ordered Sn₀.₁₂₅Si₀.₈₇₅C (Cm, #8), biaxially strained by -0.5% in the (001) plane by MACE-MPA-0+D3(BJ) (machine-learned potential) -> V/N 10.9 A^3/atom